Simulation summary

monoclinic Hf2S5SeTi (Cm) by M05-2X → calculated lowest direct bandgap 3.799 eV
tetragonal O6Pb2SnZr (P4/mmm) by WC → atomic volume 14.1 Å³ per atom
tetragonal PdSc2Zr (P4/mmm) by MS0 → density of states N(E) averaged over approximately E_F ± 0.2 eV 1.038 states/eV per atom, average Fermi velocity 3.119 10⁵ m/s
rhombohedral AgCo7Ta4 (R-3m) by hybrid DFT (HSE06) → density of states N(E) averaged over approximately E_F ± 0.4 eV 0.518 states/eV per atom, spin polarization around the Fermi energy 13.76 %, largest local spin magnetic moment μ_spin 2.105 μ_B
tetragonal PtRh3Y4 (P4/mmm), +1% biaxial strain in the (110) plane by DFT (r2SCAN) → density of states N(E) averaged over approximately E_F ± 0.2 eV 0.486 states/eV per atom, average of the two in-plane principal stresses (tension taken as positive) 1.577 GPa
orthorhombic AuH3Rb4 (Fmmm) by DFT (r2SCAN) → electron effective mass 0.40 m_0
trigonal Ag2CaSe2 (P-3m1) by PET-OMAD-S (machine-learned potential) → G_H 20.95 GPa, E_VRH 55.97 GPa, elastic modulus C11 89.51 GPa, elastic modulus C12 46.33 GPa, elastic modulus C13 40.08 GPa, elastic modulus C33 80.33 GPa
rhombohedral O6SbY3 (R-3) by AM05 (remark: doubtful) → harmonic average of the effective mass of holes over crystal directions 2.024 m_0